Pb2MnAlO2(BO3)2 (space group #14) / r²SCAN+U / formation energy -2.37 eV atom⁻¹
Ce4RuPt3 (space group Pmm2) / r2SCAN / nearest-neighbour bond length d(Ce–Ru) 2.25 Å / nearest-neighbour bond length d(Ce–Pt) 2.83 Å / shortest Pt–Pt bond length 2.90 Å
LiTiO(PO4) (space group #62) / r²SCAN shifted to the HSE06 gap / long-wavelength index of refraction 1.85 / optical permittivity ε_opt 3.42 / n(589 nm) 1.88 / optical birefringence (λ → ∞) 0.172 / birefringence (λ = 589 nm) 0.188 / Abbe number 34
SrMg5Bi4 (space group #164) / r²SCAN+rVV10 / mean atomic volume 29.6 Å^3/atom